Computed values

Compound  Case  Method  Remark  out-of-plane polar cation–anion displacement in cation layer 1 [Å]  out-of-plane polar cation–anion displacement in cation layer 2 [Å]  out-of-plane polar cation–anion displacement in cation layer 3 [Å]  out-of-plane polar cation–anion displacement in cation layer 4 [Å]  out-of-plane polar cation–anion displacement in cation layer 5 [Å]  out-of-plane polar cation–anion displacement in cation layer 6 [Å]
tetragonal PbTiO3(001) thin film (space group P4mm) with platinum (001) top and bottom electrodes shorted together  17 cation planes thick, ending in TiO2, fcc Pt strained to fit the film, abrupt single-domain model, with Nb in place of all the outermost cations at its top interface, polarized toward the top interface, planes counted from the interface that the polarization points away from  r2SCAN+rVV10  not checked against measurements  0.29  0.44  0.34  0.46  0.34  0.46